Computed values

Crystal & Case & Theory & Remark & Result \\
\hline
RhCl(CO)2* → Rh(CO)2* + Cl* on Rh(111) precovered with 9.9 O/nm² & 1.01 nm² cell & rev-vdW-DF2 & this method missed its lab check on clean surfaces' barriers; the layer rearranges into a higher form than its reference, and a lower one may exist; the search may have missed a lower arrangement of the layer & activation barrier from the adsorbed reactant 0.69 eV; reverse activation barrier from the separately adsorbed products 0.15 eV; energy of the transition state relative to the gas-phase reactant -1.26 eV; energy of the transition state less that on the clean surface, both relative to the gas 2.08 eV \\
gas-phase H2 activation by IrCl3 through oxidative addition to yield IrH2Cl3 & - & transition-state theory with Eckart tunneling on ωB97M-V//ωB97X-D3(BJ) & this method missed its lab check on rates; a lower saddle may exist; needs a change of spin, so may be far slower; overstated, as the saddle lies below the reactants; may be far slower at low pressure; strong spin-orbit coupling is left out & log10 of the reaction probability per collision (100 °C, triplet path, high-pressure limit) -2.5; log10 of the reaction probability per collision (200 °C, triplet path, high-pressure limit) -2.6; log10 of the reaction probability per collision (300 °C, triplet path, high-pressure limit) -2.6; log10 of the reaction probability per collision (400 °C, triplet path, high-pressure limit) -2.6 \\
the reaction SiCl2I2* → SiClI2* + Cl* on Ni/Si-terminated NiSi(111) & - & RPBE//rev-vdW-DF2 & not checked against measurements & reaction energy (each species adsorbed separately) -1.38 eV \\
first intermediate in the aqueous cleavage of the Nb-N bond of NbO(OH)2-NHNbO(OH)2 (a cluster model of the oxidised surface of a nitride of Nb) by H3PO4 & 3 further explicit waters, etchant at 1 mol/L, a path on which the metal first binds the new group; at this point: with the bond whole and a new group other than water on the metal & ωB97M-V/SMD//B3LYP-D4 & - & Nb-N Wiberg bond order (bond to the leaving group) 0.56; intrinsic atomic orbital charge on the central Nb 1.83 e; intrinsic atomic orbital charge on the leaving N -0.95 e \\
Al/Rh-terminated RhAl(110) with adsorbed CH2CHCC & - & optB88-vdW//rev-vdW-DF2 & the same calculation in rev-vdW-DF2 missed its lab check & formation energy (against CH4(g) and H2(g)) 5.40 eV \\
aqueous equilibrium [B(OH)4]⁻ + C2H2O4 ⇌ [B(C2O4)(OH)2]⁻ + 2 H2O & ligand, in any protonation state: oxalate & ωB97M-V/C-PCM//B3LYP-D4 with no outer waters & not checked against measurements, and ωB97M-V/SMD's mean absolute error on binding constants is 8.1 log units & log10 of the equilibrium constant at 25 °C 18.3 \\
SiH2FCl → SiH2Cl + F (gas phase) & - & ωB97M-V//ωB97X-D3(BJ) & not checked against measurements & bond dissociation energy at 0 K 6.61 eV \\
gas-phase dissociation MoCl2(OMe) → MoCl2 + OCH3 & - & PBE0-D3(BJ)//ωB97X-D3(BJ) & not checked against measurements & bond dissociation energy at 0 K 3.72 eV \\
wurtzite ZnS alloyed with Cd at 25% of the cation sites & stress-free, one quasi-random Zn36Cd12S48 cell, single domain & r²SCAN+rVV10 & not checked against measurements & elastic constant C11 115 GPa; elastic constant C12 60 GPa; elastic constant C13 49 GPa; elastic constant C33 135 GPa; elastic constant C44 24 GPa \\
amorphous HfO2 on an amorphous SiO2 substrate (structural model 2) & Si atom (bonded to 4 O at 1.60 to 1.64 Å; 5.7 Å into the amorphous SiO2 from the interface) in a stack & HSE06 ΔSCF & atoms' shifts narrowly missed their lab check; one small model of the interface; the frozen core made Si's shifts 12% too large in test molecules & core-level Si 2p binding-energy shift (relative to the mean line inside the amorphous SiO2) 0.20 eV \\
single Cr atom on freestanding monolayer 1H-TaS2 with a V_Ta defect & - & rev-vdW-DF2 & not checked against measurements; the atom falls into the opening, which then holds it; leaving the opening costs more & barrier to pass through the sheet from where it lands 0.00 eV \\
clean (0001)-oriented α-Al2O3 surface & C atom (bonded to H and 3 F) of intact adsorbed CHF3, coverage 0.73 per nm² & r²SCAN+rVV10 & - & bond length C-H 1.09 Å; shortest bond length C-F 1.31 Å; longest bond length C-F 1.46 Å; height above the adsorbate-free surface's top heavy atom 2.5 Å \\